GGA-PBEsol predicts that β-quartz O2Si ((0001)-plane biaxial strain: -1.2%) (remark: doubtful) has a hole mass (harmonic mean over directions) of 2.309 m_e. LDA predicts that AgAu2Sn (P-6m2) ((0001)-plane biaxial strain: +1%) has a density of states within about 0.2 eV of the Fermi level of 0.477 states/eV per atom, an energy relative to the unstrained cell of 0.499 meV/atom and a mean in-plane stress, positive in tension of 0.158 GPa.